When CH<sub>3</sub>NC(CH<sub>3</sub>)(O)NCH<sub>3</sub>_ads → Me-amd_ads + O_ads on the (10-11) face of Ru (Me-amd: N,N'-dimethylacetamidinate) is calculated with rev-vdW-DF2 (remark: not checked against measurements), the ΔE<sub>rxn</sub> (species adsorbed separately) is -1.22 eV.